## Cu solute at the Σ5 (210)[001] STGB in bcc W, replacing W, 1.11 solute atoms per nm²
r²SCAN results
minimum Cu-W distance: 2.47 Å
Q_Bader of solute Cu: -0.62 e
increase in normal expansion over the pure, solute-free grain boundary: -0.04 Å